DFT results

At the PET-OMAD-S (machine-learned potential) level, BaScAgSe3 (space group Cmcm) shows a ΔH$_f$ of -1.44 eV per atom.
According to r2SCAN meta-GGA, SrCdIn$_2$Sn (space group I4mm) has a mean density of states in a window of roughly ±0.2 eV centred on E$_F$ of 0.277 states/eV per atom, a ħω_p (directional average) of 3.489 eV, an ω$_p$ (basal plane) of 3.908 eV, an unscreened plasma frequency along c of 2.447 eV, a bulk resistivity × MFP, directional mean of 32.57 10⁻¹⁶ Ω m² and an ab-plane ρ × λ of 26.94 10⁻¹⁶ Ω m².
According to DFT (PBEsol), chalcopyrite ZnSnP2 (space group I-42d) has a volume of 22.3 Å³/atom.
According to PET-OMat-S (machine-learned potential), Ca2In3GaTe8 (space group Pm) (+1.2% biaxial strain in the (010) plane) has a lowest ω$_{opt}$(Γ) (< 0 if imaginary) of 18.96 cm^-1.
At the DFT (PBEsol) level, ZrTiAs2 (space group P63mc) (remark: without LO-TO splitting) shows a highest-frequency Γ mode without LO–TO splitting of 296 cm^-1.
At the DFT (PBEsol) level, ordered In$_{0.2}$Ga$_{0.8}$P$_{0.8}$Sb$_{0.2}$ (space group R3m) (shear strain of +6.75% between the [11-20] and [1-100] directions) shows a lowest ω$_{opt}$(Γ) (< 0 if imaginary) of 35.70 cm^-1.
According to PET-OMAD-S (machine-learned potential), gamma-MgH$_2$ (input cell of Pbcn symmetry) has a Hill shear modulus of 30.15 GPa, a VRH Young's modulus of 75.30 GPa, an energy difference ΔE vs. the rutile-type polymorph of -0.51 meV atom⁻¹, a Poisson's ratio from the Hill-averaged bulk and shear moduli of 0.249, a longitudinal acoustic velocity (polycrystalline average) of 7.798 km/s and a polycrystalline shear wave velocity of 4.511 km/s.
According to DFT (PBEsol), NaLiSn2Br6 (space group R3) has an elastic stiffness constant C$_{13}$ of 14.11 GPa, an elastic stiffness constant C$_{33}$ of 23.97 GPa, an elastic stiffness constant C$_{44}$ of 7.42 GPa, a Poisson's ratio from the Hill-averaged bulk and shear moduli of 0.370, a longitudinal acoustic velocity (polycrystalline average) of 2.448 km/s and a polycrystalline shear wave velocity of 1.112 km/s.
At the r2SCAN meta-GGA level, ordered In$_{0.5}$Ga$_{1.5}$PBi (space group Pm) shows a mean density of states in a window of roughly ±0.2 eV centred on E$_F$ of 0.106 states/eV per atom.
According to DFT (PBEsol), Sc$_6$Ga$_2$N (space group Fm-3m) (remark: without LO-TO splitting) has a highest-frequency Γ mode without LO–TO splitting of 526 cm^-1.
At the Stillinger-Weber (force field) level, ordered Cd$_{0.5}$Zn$_{0.5}$Se$_{0.5}$Te$_{0.5}$ (space group P3m1) shows a volume of 27.9 Å³/atom.
According to r2SCAN meta-GGA, ordered Cs$_{0.5}$K$_{0.5}$Br (space group R-3m) (pressure: 3 GPa) has a lattice parameter along the a axis of 4.586 angstrom, a cell length c of 23.81 angstrom, a crystal density of 3.812 g/cm³ and an average nearest-neighbor distance of 3.242 angstrom.
According to HSE06 hybrid DFT, Al$_4$GaP$_3$Se$_3$ (space group Pmm2) has a crystal density of 3.404 g/cm³, an average nearest-neighbor distance of 2.362 angstrom, a lattice parameter along the a axis of 3.863 angstrom, a b lattice parameter of 11.59 angstrom, a cell length c of 5.530 angstrom and an average distance between Ga and its 4 nearest neighbours of 2.379 angstrom.
According to rev-vdW-DF2, Li$_2$HgSiS$_2$Se$_2$ (space group C2) has a volume of 22.4 Å³/atom.
At the r2SCAN meta-GGA level, SrPdF$_6$ (space group Fm-3m) (+3% (001) biaxial strain, out-of-plane dimension fixed) shows a lowest ω$_{opt}$(Γ) (< 0 if imaginary) of 32.79 cm^-1, a mean electronic dielectric constant ε$_∞$ of 2.111, a directionally averaged long-wavelength refractive index of 1.453 and a linear birefringence (e-ray index minus o-ray index) of 0.003.
At the r2SCAN-L level, TiPdSi2 (space group Pmn21) shows a mean density of states in a window of roughly ±0.2 eV centred on E$_F$ of 0.420 states/eV per atom.